Simulation summary

HSE run on La2Rh2Ge3 in Cmcm finished: calculated electronic band gap = 0.00 eV
r2SCAN+rVV10 run on triclinic C₂₈H₁₆N₄O₂S₂ in P1̄ finished: size of the S NMR quadrupolar coupling CQ = 28.9 MHz, frequency of the uppermost S NQR line = 15.8 MHz
r²SCAN run on tetragonal Y₂NbMnSi₂ in P4̄m2 finished: dNN(Mn–Si) = 2.65 Å, dNN(Nb–Si) = 2.65 Å, dNN(Y–Si) = 2.96 Å
r²SCAN run on rhombohedral Y₈CP₃Se₄ in R3̄m finished: imaginary part of the interband dielectric function at 0.5 eV = 10, imaginary part of the interband dielectric function at 0.75 eV = 4.2, imaginary part of the interband dielectric function at 1 eV = 2.8, imaginary part of the interband dielectric function at 1.25 eV = 1.8, imaginary part of the interband dielectric function at 1.5 eV = 2.6, imaginary part of the interband dielectric function at 2 eV = 2.4
r²SCAN run on monoclinic Pb₅Zr₄TiO₁₅ in Cm finished: incompressibility K = 123 GPa
r²SCAN run on orthorhombic Ce₂ZrS₅ in Pnma finished: electric field gradient (EFG) Vzz at zirconium nuclei = 5.22 ×10²¹ V/m², quadrupole asymmetry parameter for zirconium = 0.98, size of the Zr NMR quadrupolar coupling CQ = 22.2 MHz, frequency of the uppermost Zr NQR line = 5.89 MHz
r²SCAN run on orthorhombic HfZrB₄ in Pmmm finished: plasma energy = 4.67 eV, rms Fermi velocity ⟨v_F²⟩^(1/2) = 9.81 ×10⁵ m/s, ρ0λ product = 22.5 ×10⁻¹⁶ Ω m², plasma frequency along the direction where it is lowest = 4.53 eV, largest principal value of ωp = 4.75 eV, ρλ product along the best axis = 21.6 ×10⁻¹⁶ Ω m²
r²SCAN run on tetragonal YSc₂SiC in P4/mmm finished: bandwidth of hyperbolic dispersion = 0.00 eV, interband ε2 averaged over 800–2500 nm = 11
r²SCAN run on trigonal ZnHfN₂ in P3m1 finished: average Bader volume per Zn atom = 11.0 Å^3, average Bader volume per Hf atom = 10.3 Å^3, average Bader volume per N atom = 13.4 Å^3
r2SCAN+rVV10 run on trigonal WMoSe₂S₂ in P3m1 finished: splitting of the top two valence bands = 0.10 eV
HSE run on trigonal Sn₂VF₆ in P3̄m1 finished: calculated electronic band gap = 2.20 eV
r2SCAN+rVV10 run on LiTl2SbS4 in I-4 finished: volume per atom = 26.4 Å^3/atom
r²SCAN run on rhombohedral Sc₂MgAu₄Zn in R3̄m finished: reflectance trough wavelength = 440 nm, reflectivity at the dip = 38 %
r²SCAN run on tetragonal Hf₃Pt₁₂Al in P4/mmm finished: electric field gradient (EFG) Vzz at aluminum nuclei = -0.05 ×10²¹ V/m², quadrupole asymmetry parameter for aluminum = 0.00, size of the Al NMR quadrupolar coupling CQ = 0.161 MHz, frequency of the uppermost Al NQR line = 0.048 MHz
r²SCAN run on monoclinic Ag₂SbPS₄ in Cm finished: effective mass of holes at 12° to the ab-plane normal = 0.71 m0, effective hole mass along a direction 12° from the a axis = 2.1 m0, hole effective mass along [010] = 3.5 m0
r2SCAN+rVV10 run on rhombohedral In₂ZrI₆ in R3̄ finished: effective mass of electrons in the (001) plane = 2.7 m0, electron effective mass along [001] = 3.1 m0